Calculated properties

Task: estimate the HSE06 ΔSCF on r2SCAN+rVV10 geometries result for an O atom (bonded to O, and to 2 Ga of the surface) of intact adsorbed O2 on bare GaAs (110) substrate (surface coverage 0.74 nm⁻²) (remark: not checked against measurements; a bond of the surface opens; less sure, as electrons probably drifted into a level that the hole pulls down).
Answer: oxygen 1s core-electron binding energy shift (ΔCEBE) from O bonded to 2 H in gaseous H2O -3.23 eV

Q: What does harmonic transition-state theory on rev-vdW-DF2 give for the dissociation of adsorbed IrH(PF3)4 to adsorbed IrH(PF3)3 and PF3 on the Ir(111) surface with NH preadsorbed at a coverage of 5.6 nm⁻² (lateral cell area: 1.61 nm²) (remark: this method missed its lab check on clean surfaces' barriers; the layer has a lower arrangement that the search missed; the barrier may be too high, as the path starts above the reactants' lowest state; the layer rearranges into a higher form than its reference, and a lower one may exist; the search may have missed a lower arrangement of the layer; a lower path, on which other bonds change too, may exist; only an estimate, as no saddle converged; may be too fast, as any rise to the separated fragments isn't counted)?
A: The log10 of the forward rate coefficient in s⁻¹ at 200 °C is 3.9, the log10 of the forward rate coefficient in s⁻¹ at 300 °C is 5.1, the log10 of the forward rate coefficient in s⁻¹ at 400 °C is 6.0 and the log10 of the reactive sticking coefficient at 300 °C, neglecting site blocking by the layer is -6.5.

Q: What does PBEsol on HSE06 geometries give for a carbon–hydrogen defect pair (C_O–H_i) in bixbyite In2O3 (Ia-3) (charge 0, spin 1/2, about C1 symmetry, nucleus: In with 5 O at 2.14 to 2.26 Å and 1 C at 2.20 Å, 2.2 Å from the atom with the most spin) (remark: this charge is never the stable one)?
A: The NQCC of ¹¹⁵In is -265 MHz and the spin density integrated over the atom's Voronoi cell is 0.011 electrons.

Q: What does HISS give for hydrogen interstitial (H_i) in a-In-Ga-Zn-O with In:Ga:Zn = 1:2:1 (simulation cell of 171 atoms, sample ID 6, Fermi level at the conduction band bottom, energies vs. ½H2) (remark: a learned potential made the glass; the activation energy is too high, to judge by measurements)?
A: The formation energy of the most stable site plus percolation barrier for migration, charge +1 is 0.64 eV.

Q: What does r2SCAN+rVV10 give for a cobalt substitutional on molybdenum (Co_Mo) in 2H-MoTe2?
A: The distance between Co and its nearest neighbor Te in the -2 charge state is 2.56 Å and the cobalt displacement from the lattice site in the -2 charge state is 0.03 Å.

Task: estimate the r²SCAN result for an O atom (bonded to 1 In and 2 Ga; 3.83 Å from the defect) at an O vacancy (charge 0; the missing O was bonded to 1 Ga and 3 Zn; nearest metals Zn at 1.5 Å, Ga at 2.2 Å, Zn at 2.4 Å, Zn at 2.6 Å and Ga at 3.1 Å) in amorphous In-Ga-Zn oxide (In:Ga:Zn = 1:3:6) (remark: such values missed their lab check; a learned potential made the glass; it may ionize in a larger cell).
Answer: ¹⁷O quadrupole coupling C_Q (eQV_zz/h) 4.81 MHz and electric field gradient asymmetry parameter 0.38

Task: estimate the r2SCAN+rVV10//rev-vdW-DF2 result for the splitting of surface-bound (CH3)3CNH2 into surface-bound (CH3)3CNH and H on the molybdenum (110) surface already carrying 2.3 ethylcyclopentadienyl ligands per square nanometer (lateral cell area: 1.75 nm²) (remark: the same calculation in rev-vdW-DF2 missed its lab check on clean surfaces' barriers; the clean surface's cell may differ in width).
Answer: change in transition-state energy from the clean surface, with both energies relative to the gas 0.73 eV

Task: estimate the r²SCAN result for an In atom (with a share of the trapped electrons; neighbours O at 2.16, 2.17, 2.24 and 2.31 Å; nearest metal Ga at 2.94 Å; 1.8 Å from the defect) at an O vacancy holding one H (charge -1; as H on metal; the missing O was bonded to 1 In and 2 Ga; nearest metals In at 1.8 Å, Ga at 1.8 Å, Ga at 2.4 Å, Ga at 3.2 Å and Ga at 3.3 Å) in a-InGaZnO (In:Ga:Zn = 1:4:1) (remark: not checked against measurements; a learned potential made the glass; metals trap two of the electrons, and in HSE06 such forms are almost never as stable as charge +1; without the cell's charged background, about 0.2 eV higher per unit of positive charge; with the core hole its sign may differ).
Answer: initial-state ΔBE(In 1s) vs. the In mean in the defect-free film 0.01 eV and initial-state ΔBE(In 1s) vs. the same atom without the defect 0.05 eV

Task: estimate the transition-state theory on r2SCAN+rVV10 result for the reaction N-H* + AlMe3 → N-AlMe2* + CH4 (first ligand exchange) on TiN(111) with a full monolayer of NH in the next-layer N positions (lateral cell area of 0.93 nm²) (remark: this method missed its lab check on barriers).
Answer: log10 of the reaction rate per free site in s⁻¹ from the gas at 1 Torr and 100 °C 2.8, log10 of the reaction rate per free site in s⁻¹ from the gas at 1 Torr and 200 °C 1.9, log10 of the reaction rate per free site in s⁻¹ from the gas at 1 Torr and 300 °C 1.3, log10 of the reaction rate per free site in s⁻¹ from the gas at 1 Torr and 400 °C 0.8, log10 of the rate constant in s⁻¹ from the adsorbed state at 100 °C 4.4 and log10 of the rate constant in s⁻¹ from the adsorbed state at 200 °C 6.1

Q: What does rev-vdW-DF2 give for SiH3 adsorbed on Si-terminated tetragonal MoSi2(112) precovered with 6.5 Br per nm² (1.24 nm² cell) (remark: this method missed its lab check on clean surfaces; the surface itself rearranges; the layer rearranges into a higher form than its reference, and a lower one may exist; the layer has a lower arrangement that the search missed)?
A: The E_form using SiH4 gas and H2 gas as references is -0.06 eV and the change in adsorption energy relative to the clean surface (positive = weaker binding) is 0.72 eV.

Task: estimate the binary-encounter-Bethe (BEB) theory on G0W0 levels//ωB97X-D3(BJ) result for gaseous AlMe2(vinyl) (name: dimethyl(vinyl)aluminium) (remark: not checked against measurements).
Answer: total electron impact ionisation cross-section at 12 eV 0.751 Å², total electron impact ionisation cross-section at 15 eV 2.51 Å², total electron impact ionisation cross-section at 20 eV 6.20 Å², total electron impact ionisation cross-section at 30 eV 11.2 Å², total electron impact ionisation cross-section at 50 eV 14.7 Å² and total electron impact ionisation cross-section at 70 eV 15.2 Å²

Q: What does r2SCAN-D4//ωB97X-D3(BJ) give for the vapor-phase ligand metathesis of AlHF2 with SiH4 giving AlH2F and SiH3F (remark: not checked against measurements)?
A: The 298 K reaction enthalpy is 64.7 kJ/mol.

Task: estimate the LC-ωPBE-D3(BJ)/SMD//B3LYP-D4 with no outer waters result for the reaction of [In(H2O)6]³⁺ with CN⁻ in water to give [In(CN)(H2O)5]²⁺ and H2O (ligand, in any protonation state: cyanide) (remark: the same calculation in ωB97M-V/SMD missed its lab check; the method's mean absolute error on like measurements is 10.4 log units).
Answer: log₁₀ K_bind (25 °C) 16.6

Q: What does r²SCAN give for an O atom (bonded to 1 In, 1 Ga and 2 Zn; 3.35 Å from the defect) at interstitial H (charge -1; as H on metal; nearest metals Zn at 1.8 Å, In at 1.8 Å, Zn at 3.2 Å, Ga at 3.4 Å and Ga at 3.7 Å) in amorphous In-Ga-Zn oxide (In:Ga:Zn = 4:1:1) (remark: not checked against measurements; a learned potential made the glass; usually not the lowest form at this charge; includes a lasting rearrangement of the glass; without the cell's charged background, about 0.2 eV higher per unit of positive charge; with the core hole its sign may differ)?
A: The initial-state ΔBE(O 1s) vs. the O mean in the defect-free film is -0.14 eV and the initial-state ΔBE(O 1s) vs. the same atom without the defect is -0.06 eV.

Q: What does HSE06 give for an yttrium substitutional on hafnium (Y_Hf) in HfZrO4 (Pc) (polar orthorhombic phase, Hf and Zr in alternate (001) planes, charge +1, spin 1, about C1 symmetry, nucleus: Hf with 7 O at 2.01 to 2.20 Å, 2.2 Å from the atom with the most spin) (remark: a lower, rearranged state exists; the defect's images may have set the spin's place)?
A: The spin density integrated over the atom's Voronoi cell is -0.024 electrons, the atomic s spin population ρs (PAW sphere) is -0.001 electrons, the l = 1 component of the spin population in the atom's PAW sphere is -0.001 electrons and the Nd↑ − Nd↓ in the atom's PAW sphere is -0.023 electrons.

Task: estimate the r²SCAN result for MgZnO2 (Pmc21) with Nb on 3.12% of the Mg sites (6.6×10²⁰ cm⁻³) (ordered alloy, periodic array of neutral dopants, at the undoped r2SCAN lattice, no spin-orbit coupling) (remark: not checked against measurements).
Answer: Nb character of the CBM 0.9 % and spin splitting at the bottom of the conduction band (E_minority − E_majority) 0.024 eV

Q: What does r²SCAN give for a Ga atom (bonded to 4 O at 1.81 to 1.89 Å) in amorphous In-Ga oxide (In:Ga = 1:1) (defect-free, quenched sample 7) (remark: such values missed their lab check; a learned potential made the glass)?
A: The C_Q (e²qQ/h) of ⁷¹Ga is 17.9 MHz and the electric field gradient asymmetry parameter is 0.43.

Q: What does DD-RSH-CAM give for a lithium substitutional on aluminum (Li_Al) in cubic In3AlAs4 (P-43m) (chemically ordered alloy) (remark: not converged with the cell's size)?
A: The spectral width of the emission at T = 300 K (e⁻ capture, initial q = -1) is 0.33 eV.

Q: What does r2SCAN-D4//ωB97X-D3(BJ) give for the gas-phase abstraction pathway from MoF5 + SiCl3 to MoF4 + SiCl3F (remark: the same calculation in ωB97M-V missed its lab check on transition metals' reaction enthalpies)?
A: The 298 K reaction enthalpy is -200.8 kJ/mol.

Task: estimate the r2SCAN ΔSCF on r2SCAN+rVV10 geometries result for a Ta atom (in C12H29N3Ta; bonded to 3 N, and to O of the surface) of reacted Ta(NtBu)(NEt2)3 (split into C12H29N3Ta (on O and Zr) and C4H10N (on Zr)) on clean monoclinic ZrO2(-111) surface (surface coverage 0.56 nm⁻²) (remark: its lab check passed, but had no case like this; its calibration, in a metal, may not carry over; other products may be lower; less sure for a transition metal in a compound).
Answer: Ta 4f7/2 binding energy (referenced to the vacuum level of the adsorbate-free surface, calibrated to one measured line) 30.01 eV

Q: What does r²SCAN give for a chlorine–nitrogen defect pair (Cl_Se–N_Se) in zinc blende ZnSe (charge 0, Cs symmetry, local vibrational mode: the 2nd highest of 4)?
A: The ν_harm(¹⁵N) − ν_harm(¹⁴N) for isotopic substitution of the defect N is -16.9 cm⁻¹.

Task: estimate the optB88-vdW//rev-vdW-DF2 result for the reaction Si2H6* + Br* → SiH3SiH2* + HBr* on Si-terminated HfSi(210) (axes b < c < a) (remark: not checked against measurements; an adsorbate has partly split).
Answer: reaction energy with each species adsorbed separately 1.36 eV

Q: What does rev-vdW-DF2 give for a bilayer of GaSe-type Ga2SSe (S-Ga-Ga-Se from the bottom) on GaSe sliding from AbbA BccB to AbbA CaaC stacking (anion positions in capital letters, lowest plane first, strained to remove the lattice mismatch) (remark: not checked against measurements; sensitive to the choice of valence shells)?
A: The interlayer binding energy (in AbbA BccB stacking) is 15.57 meV/Å², the sliding barrier (out of AbbA BccB stacking) is 15.95 meV per unit cell, the sliding barrier per area (out of AbbA BccB stacking) is 1.320 meV/Å², the sliding barrier (out of AbbA CaaC stacking) is 13.20 meV per unit cell and the peak interlayer shear stress (out of AbbA BccB stacking) is 303 MPa.

Task: estimate the G0W0@ωB97X-D3(BJ)//ωB97X-D3(BJ) result for gaseous Ru(acac) (name: (acetylacetonato)ruthenium) (remark: not checked against measurements; a ground state's spin is unsure).
Answer: ionization energy of occupied level 19, counted from the highest, degenerate levels grouped 22.4 eV, ionization energy of occupied level 20, counted from the highest, degenerate levels grouped 23.7 eV, ionization energy of occupied level 21, counted from the highest, degenerate levels grouped 24.4 eV and ionization energy of occupied level 22, counted from the highest, degenerate levels grouped 31.3 eV